crystal	symmetry	functional	remark	formation energy [eV/atom]
Al3RhNi	Cmcm, No. 63	MACE-MPA-0 (machine-learned potential)	-	-0.68
Ta2TiRh9	P-3m1	PET-OMat-S (machine-learned potential)	-	-0.62
HfZrN2	R-3m	LDA	-	-2.20
ordered In0.25Ga0.75Te0.5Se0.5	R3m, No. 160	PBEsol+D3(BJ)	doubtful: it includes the strain energy of another functional's geometry	-0.31
In2Sc4Y2PN	I4/mmm, No. 139	LDA	-	-1.08
PtGdLiGe2	I-4m2, No. 119	HSE06	-	-0.89
AuScSr2O6	Fm-3m, No. 225	HSE06	-	-2.08
Al2CuIr	Cmme, No. 67	r2SCAN	-	-0.72
Sc3C2	R-3m, No. 166	HSE06	-	-0.60
Cs2PbCl2I2	I4/mmm	PET-OMAD-S (machine-learned potential)	-	-1.51
ordered HgS0.4Se0.4Te0.2	R3m, No. 160	PBEsol	-	-0.17
NbIr2Ga	I4/mmm	MACE-MPA-0 (machine-learned potential)	-	-0.55
ZrSr6O8	Fm-3m, No. 225	r²SCAN+D3(BJ)	-	-3.22
Nb2VMn3	P4/mmm	r2SCAN	-	-0.01
Zn3Pb3Te4Se2	P1, No. 1	r²SCAN+rVV10	-	-0.37
Bi3Y3La3Te2Se	Cm, No. 8	r²SCAN+D3(BJ)-ATM	-	-1.55
ordered Cd0.5Zn0.5S0.25Se0.75	R3m, No. 160	r2SCAN	-	-0.78
Sr2AgSn3	Cm	PBEsol	-	-0.54
Rb2In2As2O	C2/m	MS2	doubtful: it includes the strain energy of another functional's geometry	-0.80
Sr2Ca2SiGeO8	C2	r2SCAN	-	-3.01
ordered YSi0.75Ge0.25	Cm, No. 8	rev-vdW-DF2	doubtful: it includes the strain energy of another functional's geometry	-0.90
LuSbO4	I41/a, No. 88	HSE06	-	-2.38
ordered HfSi0.25Ge0.75	Pm, No. 6	PBEsol	-	-0.77
AlGaInBP4	I-4, No. 82	LDA	doubtful: it includes the strain energy of another functional's geometry	-0.28